PBE gives Hf2GeSiS2 (P-4m2) (remark: doubtful: it includes the strain energy of another functional's geometry) a formation energy of -1.11 eV/atom. MACE-MPA-0 (machine-learned potential) predicts that an ultrathin sheet of TiSe2 (remark: doubtful: it includes the strain energy of another functional's geometry) has a formation energy of -1.10 eV/atom. rev-vdW-DF2 predicts that an ultrathin sheet of PbBr2 (bilayer, parallel stacking, Br above subsurface Br) has an E_vac − E_CBM of 4.49 eV. PET-OMat-S (machine-learned potential) gives Hf6AlSn (Pm-3) a volume per atom of 21.2 A^3/atom. vdW-DF-cx gives SbAsS2I2 (P21/m) (4 + 4 superlattice) a formation energy of -0.66 eV/atom. PBE+D3(BJ) gives an ultrathin sheet of NiClBr (double layer, interlayer rotation 180°, Cl at the Ni top site) (remark: doubtful) an ionization potential (IP) of 5.46 eV. PBE gives FeMnB2 (Pmc21) (remark: doubtful: it includes the strain energy of another functional's geometry) a formation energy of -0.44 eV/atom. PET-OMat-S (machine-learned potential) predicts that Mn6AgZnC2 (P4/mmm) has an isotropic shear modulus μ (Hill approximation) of 66.14 GPa, a Hill Young's modulus EH of 164.5 GPa, a stiffness matrix element C11 of 207.4 GPa, a stiffness matrix element C12 of 46.85 GPa, a stiffness matrix element C13 of 58.21 GPa and a stiffness matrix element C33 of 222.4 GPa.